DFT results

amorphous SiO2 at a free-OH density of 1.4 nm⁻², reaction Si* + 2 Al(C2H5)3(g) → [2 Al in Si's place, with 2 C2H5 adsorbed]* + Si(C2H5)4(g) at a top Si atom (originally bonded to 4 O), lateral cell area of 1.45 nm²
functional: ωB97M-V//r2SCAN+rVV10
remark: not checked against measurements; a state may be metastable; another Si also takes a fifth neighbour, which the equation doesn't show; one patch of a glass that a learned potential made; the site is in a strained three-membered ring; the surface is metastable, as it has a lower form
reaction energy of the conversion: -5.37 eV